First-principles data

r2SCAN+rVV10 run on Ba2Bi intermetallic in #139, (0 0 1) face finished: specific surface energy = 0.43 J/m2
derived from G0W0 from HSE06 run on PtSO4 in Im-3m, start: HSE06 finished: E_g(G0W0) − E_g(HSE06) = 1.97 eV
r2SCAN+rVV10 run on BiB2Se6 in #2 finished: E_f = -0.21 eV per atom
r²SCAN run on RbBeSb (rubidium beryllium antimonide) in #64 finished: cell volume per atom = 35.2 Å³/atom
r²SCAN run on V3O4 in I4/mmm (remark: the magnetic order is undecided) finished: largest atom-resolved magnetic moment = 1.61 Bohr magnetons, spontaneous magnetization = 0.00 T, absolute DOS spin polarization at E_F = 0.00 %, min(E_non-FM) − E_FM = -281 meV per magnetic atom
r²SCAN run on CaYAlO4 (calcium yttrium aluminum oxide) in #107 finished: net magnetization = 0.00 Bohr magnetons per atom
r²SCAN run on HfTiMn3Si (hafnium titanium manganese silicide) in #160 finished: bulk modulus B_0 = 107 GPa
r2SCAN+rVV10 run on BaPbSn in P21/m finished: volumetric mass density = 7.09 g cm⁻³, energy above the lowest-energy combination of other phases = 3 meV atom⁻¹, cohesive energy = 3.61 eV per atom, total DOS at the Fermi energy = 0.02 per eV per atom
r2SCAN+U run on Li8Mn3Ge4O15 in #1 finished: volumetric mass density = 3.71 g cm⁻³
r²SCAN run on Ba4TiIr2O12 (barium titanium iridium oxide) in #186, (10-10) face finished: specific surface energy = 0.72 J/m2
r2SCAN+rVV10 run on Cu2Sn2O5 (copper tin oxide) in #1 finished: cell volume per atom = 11.5 Å³/atom
r²SCAN run on MnPd2Au2 intermetallic in #12 finished: largest atom-resolved magnetic moment = 4.27 Bohr magnetons, spontaneous magnetization = 0.00 T, absolute DOS spin polarization at E_F = 0.00 %, min(E_non-FM) − E_FM = -48 meV per magnetic atom
HSE06 run on Be13Si3B6C2 in #1 finished: calculated band gap = 0.54 eV
r2SCAN+rVV10 run on ScAl4Bi4 in Pm finished: E_f = -0.16 eV per atom
r²SCAN run on CoTi2N2 in P4/nmm finished: net magnetization = 0.00 Bohr magnetons per atom
r2SCANh run on LiMnSb (lithium manganese antimonide) in #129 finished: E_f = -0.57 eV per atom